| compound | system | method | remark | calculated centre of the lowest majority-spin Re d defect level in the gap relative to the valence-band edge [eV] | calculated bottom of the lowest majority-spin Re d level in the gap (above the valence band edge) [eV] | calculated top of the lowest majority-spin Re-d gap state relative to the VBM [eV] | filling of the lowest spin-majority Re d state in the bandgap [%] | share on Re of the lowest majority-spin Re d level in the gap [%] |
|---|---|---|---|---|---|---|---|---|
| heavily doped InGaZnO4 (R3m) in which 1.4×10²¹ rhenium atoms per cm³ replace 11.1% of the zinc atoms | structure with Ga and Zn occupying different layers, periodically repeated neutral dopant, undoped r2SCAN lattice parameters, site symmetry 1, scalar-relativistic | TASK on r²SCAN geometries | not checked against measurements; another form is close in energy, and other methods may prefer it | 0.93 | 0.91 | 0.94 | 100 | 68 |